[DFT (PBEsol)] NiAs-type CrTe (space group P63/mmc): net magnetic moment μ = 1.7 μ_B/atom [expt.: saturation moment per atom = 1.25 μB]
[DFT (PBE)] Al₃NiRhIr (space group P4mm): average DOS within approximately ±0.2 eV of the Fermi level = 0.438 states/eV per atom, Voigt–Reuss–Hill shear modulus = 79.33 GPa, Hill-averaged Young's modulus = 209.3 GPa, elastic stiffness coefficient c11 = 285.0 GPa, elastic stiffness coefficient c12 = 131.7 GPa, elastic stiffness coefficient c13 = 171.8 GPa
[DFT (PBE)] HfSiC₂ (space group R3m), (112̄0) face, 6.6 Å thick film: electron affinity (EA) = 2.9 eV
[DFT (PBEsol)] SnSi₃Ge₄ (space group R3m), substitutional Al on the Sn site (Al_Sn), 1/4 substitution: a = 3.988 angstrom, c lattice constant = 39.64 angstrom, average of the 4 shortest interatomic distances from the doping site = 2.445 angstrom, relative change in volume per atom = -1.425 %
[PET-OMAD-S+D3(BJ) (machine-learned potential)] SnHfS₂Se₂ (space group Pm): atomic volume = 22 Å³/atom
[DFT (PBE)] hafnium dioxide (HfO₂) (space group P4₂/nmc), (100) face, 10.7 Å thick film (remark: doubtful: it includes the strain energy of another functional's geometry): E_surf = 1.0 J/m2
[DFT (PBEsol)] Si₂GeSn (space group P3m1), (112̄0) face, H-terminated 6.1 Å slab: VBM depth below vacuum = 5.0 eV
[SCAN] Sc₅Y₃N₈ (space group Cmm2), substitutional C on the N site (C_N) (site 4 of 4), with 6.25% carbon: theoretical largest eigenvalue gap in the neighborhood of the Fermi level = 0.207 eV, theoretical energy of the lowest unoccupied state relative to the highest occupied state = 0.000 eV
[LAK] Cd₃MgSSeTe₂ (space group Pmm2) (remark: doubtful: it includes the strain energy of another functional's geometry): E_f = -0.8 eV per atom
[DFT (PBE)] Sn₃SeTe₂ (space group P3̄m1), neutral Te vacancy (V_Te), 24-atom host supercell, chemical potentials taken from the elemental phases (remark: doubtful: it includes the strain energy of another functional's geometry): defect formation energy = 1.7 eV
[rev-vdW-DF2] 1T-HfS2 (space group P-3m1), sheet, 1 layer: E_f = -1.7 eV per atom
[DFT (PBEsol)] Ti3CN2 (space group P-3m1), (10-10) surface, 5.2 Å film (remark: doubtful: the average over energy may be far from the value at the Fermi level itself, and can even change the other way): average DOS within approximately ±0.2 eV of the Fermi level = 0.489 states/eV per atom
[DFT (PBEsol)] 2H-CuGaO2 (space group P63/mmc), neutral Cu vacancy, 32-atom cell: mean outward displacement of first-shell atoms from the defect site = 0.042 angstrom, largest host-atom relaxation distance = 0.048 angstrom
[DFT (PBE)] NbW2Mo3 (space group Cmm2), (010) surface, 4.5 Å film: workfunction = 4.5 eV
[DFT (r2SCAN)] Al2GaSb3 (space group Cc): mean nearest-neighbour (NN) distance of aluminum for a coordination number of 4 = 2.675 angstrom
[PBE+D3(BJ)] AlGa₂BAs₄ (space group P3m1), (112̄0) face, 5.8 Å thick film: VBM depth below vacuum = 5.0 eV